Compound; Space group; System; Theory; Remark; N(E) within ~0.4 eV of EF [states/eV per atom]
ordered W0.75Mo0.25Ge0.25Si1.75; Pmm2; -; DFT (PBE); -; 0.139
ZrSSe; P-6m2; neutral Se vacancy defect (v_{Se}), periodic cell with 24 atoms; optB88-vdW; -; 0.391
Ni2Si; Fm-3m; neutral Si vacancy defect (v_{Si}), periodic cell with 24 atoms; DFT (PBE); -; 0.439
Ti4Co7Ge6; Im-3m; -; DFT (LDA); doubtful: the average over energy may be far from the value at the Fermi level itself, and can even change the other way; 0.592
CSi5; P3m1; -; GFN1-xTB (tight binding); -; 0.087
Cd3In; Pm-3m; -; DFT (PBEsol); -; 0.333
Sn4As3; R-3m; Ga substituting for Sn (3-fold site), 1 in 16; DFT (r2SCAN); doubtful: the average over energy may be far from the value at the Fermi level itself, and can even change the other way; 0.335
NbWSe4; P-6m2; neutral interstitial H (H_{i}), periodic cell with 24 atoms; GFN1-xTB (tight binding); -; 0.406
B2 LiHg; -; Pb substitutional on Hg (Pb_{Hg}), on 1 of 16 sublattice sites; optB88-vdW; -; 0.323
InGaTe2; R-3m; Hg substituting for Ga, 1 in 7; revTPSS; -; 0.385
HfZr2N3; P-3m1; Nb substitutional on Zr (Nb_{Zr}) (site 2 of 3), 8.33% Nb doping; DFT (r2SCAN); -; 0.310
Sr4Bi3; I-43d; neutral Sr vacancy, 28-atom cell; DFT (PBEsol); doubtful; 0.662